Task: estimate the rev-vdW-DF2 result for MoO2Cl2 adsorbed on the Mo(321) surface precovered with 7.2 × 10^14 Cl atoms/cm² (lateral cell area: 1.11 nm²) (remark: the layer rearranges into a higher form than its reference, and a lower one may exist).
Answer: shortest bond from adsorbate Mo to surface Mo 2.52 Å, shortest bond from adsorbate Cl to surface Mo 2.46 Å, shortest bond from adsorbate O to surface Mo 2.03 Å, longest Mo-Cl bond length within the adsorbate 2.48 Å and longest Mo-O bond length within the adsorbate 2.09 Å